Computed values

According to r2SCAN meta-GGA, Os on In's site in bixbyite In2O3 [Ia-3] (on the In site with 6 O neighbours at a mean 2.18 Å, net spin 2 μB at charge +3 and 3 μB at charge +2, in a metastable form at charge +3) (remark: one charge would lose its carrier to a band; such values missed their lab check) has an effective harmonic phonon energy of the q = +3 potential energy curve in the +3/+2 configuration coordinate diagram of 37 meV, a Franck–Condon relaxation energy in charge state +2 after a vertical transition from charge state +3 of 0.70 eV, a S (q = +2, from the q = +3 geometry) of 15, an effective harmonic phonon energy of the q = +2 potential energy curve in the +3/+2 configuration coordinate diagram of 40 meV and an emission bandwidth at 0 K for electron capture by a center of charge +3 of 0.45 eV.
According to r2SCAN meta-GGA, the silicon–vacancy pair (V(C)–Si(C)) in C [Fd3̄m] (net spin 1 μB at charge +1 and 2 μB at charge 0) (remark: one charge would lose its carrier to a band; such values missed their lab check) has an effective harmonic phonon energy of the q = +1 potential energy curve in the +1/0 configuration coordinate diagram of 123 meV, a Franck–Condon relaxation energy in charge state 0 after a vertical transition from charge state +1 of 0.03 eV, a S (q = 0, from the q = +1 geometry) of 0.25, an effective harmonic phonon energy of the q = 0 potential energy curve in the +1/0 configuration coordinate diagram of 126 meV and an emission bandwidth at 0 K for electron capture by a center of charge +1 of 0.15 eV.
At the r2SCAN meta-GGA level, nickel substituting for zirconium (Ni(Zr)) in monoclinic ZrO₂ [P2₁/c] (net spin 2 μB at charge 0 and 1 μB at charge -1) (remark: the same atoms are lower as another defect; the spin is unsure; such values missed their lab check) shows an effective harmonic phonon energy of the q = 0 potential energy curve in the 0/-1 configuration coordinate diagram of 32 meV, a Franck–Condon relaxation energy in charge state -1 after a vertical transition from charge state 0 of 1.10 eV, a S (q = -1, from the q = 0 geometry) of 24, an effective harmonic phonon energy of the q = -1 potential energy curve in the 0/-1 configuration coordinate diagram of 39 meV and an emission bandwidth at 0 K for electron capture by a center of charge 0 of 0.54 eV.
At the r2SCAN meta-GGA level, the tin-sulfur pair (Sn(Si)–S(O)) in alpha-quartz SiO₂ (net spin 0 μB at charge +2 and 1 μB at charge +1, in a metastable form at charge +2) (remark: it has rearranged away from the named sites; one charge is never the lowest (negative U); one charge would lose its carrier to a band; one vibration describes it poorly; such values missed their lab check) shows an effective harmonic phonon energy of the q = +2 potential energy curve in the +2/+1 configuration coordinate diagram of 26 meV, a S (q = +1, from the q = +2 geometry) of 160, an effective harmonic phonon energy of the q = +1 potential energy curve in the +2/+1 configuration coordinate diagram of 19 meV and an emission bandwidth at 0 K for electron capture by a center of charge +2 of 0.51 eV.
According to DD-r2SCAN, the vacancy-tin pair (V(Ga)–Sn(Ga)) in zinc-blende GaAs [F4̄3m] (net spin 1 μB at charge -1 and 0 μB at charge -2) (remark: such values missed their lab check) has an effective harmonic phonon energy of the q = -1 potential energy curve in the -1/-2 configuration coordinate diagram of 11 meV, a Franck–Condon relaxation energy in charge state -2 after a vertical transition from charge state -1 of 0.22 eV, a S (q = -2, from the q = -1 geometry) of 15, an effective harmonic phonon energy of the q = -2 potential energy curve in the -1/-2 configuration coordinate diagram of 14 meV and an emission bandwidth at 0 K for electron capture by a center of charge -1 of 0.15 eV.
According to DD-r2SCAN, Ca on Ga's site next to a vacancy of Ga in beta-Ga2O3 [C2/m] (on the Ga site with 4 O neighbours at a mean 1.84 Å and the Ga site with 6 O neighbours at a mean 2.00 Å, net spin 2 μB at charge +2 and 1 μB at charge +1, in a metastable form at charge +2 and +1) (remark: one charge is never the lowest (negative U); the same atoms are lower as another defect; may be a broken-symmetry spin state; such values missed their lab check) has an effective harmonic phonon energy of the q = +2 potential energy curve in the +2/+1 configuration coordinate diagram of 35 meV, a Franck–Condon relaxation energy in charge state +1 after a vertical transition from charge state +2 of 1.43 eV, a S (q = +1, from the q = +2 geometry) of 33, an effective harmonic phonon energy of the q = +1 potential energy curve in the +2/+1 configuration coordinate diagram of 38 meV and an emission bandwidth at 0 K for electron capture by a center of charge +2 of 0.63 eV.
According to HSE06 hybrid DFT, the hydrogen-vacancy pair (Hᵢ–V(In)) in InGaZnO₄ [P2/m] (with its cations ordered, on the In site with 6 O neighbours at a mean 2.19 Å, net spin 2 μB at charge +2 and 1 μB at charge +1) (remark: the same atoms are lower as another defect; one vibration describes it poorly; such values missed their lab check) has an effective harmonic phonon energy of the q = +2 potential energy curve in the +2/+1 configuration coordinate diagram of 15 meV, a S (q = +1, from the q = +2 geometry) of 74 and an effective harmonic phonon energy of the q = +1 potential energy curve in the +2/+1 configuration coordinate diagram of 25 meV.
At the r2SCAN meta-GGA level, titanium substituting for hafnium (Ti(Hf)) in ordered Hf₀.₅Zr₀.₅O₂ [Pc] (net spin 2 μB at charge +2 and 1 μB at charge +1) (remark: the same atoms are lower as another defect; one charge would lose its carrier to a band; such values missed their lab check) shows an effective harmonic phonon energy of the q = +2 potential energy curve in the +2/+1 configuration coordinate diagram of 27 meV, a Franck–Condon relaxation energy in charge state +1 after a vertical transition from charge state +2 of 0.98 eV, a S (q = +1, from the q = +2 geometry) of 24, an effective harmonic phonon energy of the q = +1 potential energy curve in the +2/+1 configuration coordinate diagram of 34 meV and an emission bandwidth at 0 K for electron capture by a center of charge +2 of 0.49 eV.